Simulation summary

At the rev-vdW-DF2//r2SCAN+rVV10 level, Si2Cl6 adsorption on Si(100)-2×1 with a single H on each atom of every dimer (molecularly adsorbed at 0.85 per nm²) (remark: not checked against measurements) shows an adsorption energy (negative if bound) of -0.46 eV. According to rev-vdW-DF2//r2SCAN+rVV10, Cl2 on dried a-SiO2, free OH density 1.4 × 10¹⁴ cm⁻², with strained, exposed Si (molecularly adsorbed at 0.69 per nm²) (remark: the same calculation in r2SCAN+rVV10 missed its lab check; one small patch, and a learned potential made the glass; the surface is metastable, as it has a lower form) has an adsorption energy (negative if bound) of -0.36 eV. At the RPBE//rev-vdW-DF2 level, HI adsorbed on Si-terminated Mo3Si(110) (remark: the same calculation in rev-vdW-DF2 missed its lab check; some starts fell apart, so it may be short-lived) shows an adsorption energy (negative if bound) of -0.03 eV. At the ωB97M-V//r2SCAN+rVV10 level, trisilylamine adsorbed on fluorinated monoclinic HfO2(001), with 7.6 bridging F per nm² (molecularly adsorbed at 0.95 per nm²) (remark: not checked against measurements; one of several forms of this termination; the surface is metastable, as it has a lower form; at best metastable, as a reacted form is lower in r2SCAN+rVV10) shows an adsorption energy (negative if bound) of -1.05 eV. According to r2SCAN+rVV10, SrCp2 adsorbed on hydroxylated α-Al2O3(0001), with 15.3 bridging OH per nm² (molecularly adsorbed at 0.73 per nm²) (remark: not checked against measurements) has an adsorption energy (negative if bound) of -1.79 eV. At the r2SCAN+rVV10 level, CF2 adsorbed on chlorinated rutile TiO2(110), with 2.6 terminal Cl and 2.6 bridging Cl per nm² (coverage 0.87 per nm², intact) (remark: not checked against measurements; the gap nearly closes, so it's sensitive to the cell and method; depends on the slab's thickness; a bond of the surface opens) shows an adsorption energy (negative if bound) of -1.53 eV. At the optB88-vdW//rev-vdW-DF2 level, MoO2I2 adsorbed on the Mo(111) surface (remark: the same calculation in rev-vdW-DF2 missed its lab check; a bond is so stretched that an adsorbate may be little more than its pieces; some starts fell apart, so it may be short-lived) shows an adsorption energy (negative if bound) of -7.18 eV and a formation energy (against Mo(s), HI(g), H2O(g) and H2(g)) of -8.09 eV. At the r2SCAN+rVV10//rev-vdW-DF2 level, SiH3I adsorbed on Ni/Si-terminated NiSi(111) (remark: the same calculation in rev-vdW-DF2 missed its lab check) shows an adsorption energy (negative if bound) of -0.59 eV and a formation energy (against SiH4(g), HI(g) and H2(g)) of -1.28 eV.